Formula & Symmetry & Method & Result \\
\hline
Dion–Jacobson layered perovskite Nb$_3$Ba$_2$CsO$_{10}$ & - & HSE06 & ΔE$_f$ -2.9 eV atom⁻¹ \\
monoclinic Co$_9$Cu$_2$O$_{11}$ & C2/m & r²SCAN+U & V/N 10 A^3/atom \\